rhombohedral MgTiN2 (R-3m, #166) by hybrid DFT (HSE06) -> calculated least direct gap 2.57 eV
trigonal GaAlN2 (P3m1, #156) by a model fitted to full electron-phonon transport (PBEsol, on bands fitted to HSE06's) -> best power factor with electrons, as a mean over directions, by a model fitted to full matrix elements 19 μW/(cm K²)
monoclinic Cu2CdSiSe2S2 (C2, #5) by DFT (r2SCAN) -> electronic permittivity by r2SCAN 7.55
NaNd5Se8 (I-4) by r2SCAN with independent particles and HSE06's gap, where absorption reaches 1 per μm -> photon energy at which absorption reaches 1 per μm 2.57 eV
monoclinic Cu2Ga2TeSe3 (C2, #5) by r2SCAN+rVV10 -> lattice thermal conductivity along a at 300 K by the Boltzmann equation in r2SCAN 8.07 W/(m K), lattice thermal conductivity along b at 300 K by the Boltzmann equation in r2SCAN 7.06 W/(m K), lattice thermal conductivity along c at 300 K by the Boltzmann equation in r2SCAN 8.00 W/(m K), free path beyond which half of the heat is carried at 300 K by the Boltzmann equation in r2SCAN 178.8 nm, mean lattice thermal conductivity with one isotope of each element at 300 K by the Boltzmann equation in r2SCAN 7.82 W/(m K), share of the heat-carrying phonons' scattering that is by four-phonon collisions at 300 K by the Boltzmann equation in r2SCAN 14.0 %
tetragonal Ti5Te4 (310) (I4/m, #87) by DFT (PBEsol) -> surface energy 0.72 J/m2
orthorhombic Ta2NbC3 (Immm, #71) by DFT (r2SCAN) -> volume 11.2 Å³/atom
rhombohedral CaMgS2 (R-3m, #166) by DFT (r2SCAN) -> calculated band gap 3.20 eV